Crystal; Symmetry; Case; Functional; Remark; Result
rhombohedral CdKN3O6; R3; V(N)[0] defect, 33 atoms per supercell; r²SCAN+D3(BJ); -; "net spin magnetic moment per cell 1 μ_B; largest single-site spin moment (m_max) 0.387 μ_B"
tetragonal ZnMn2V; P4/mmm; Zn(V)[0] defect, 32 atoms per supercell; GGA-PBEsol; doubtful; "density of states within about 0.4 eV of the Fermi energy 0.582 states/eV per atom; spin polarization near the Fermi level -38.49 %; net spin magnetic moment per cell 25.14 μ_B; largest single-site spin moment (m_max) 2.064 μ_B"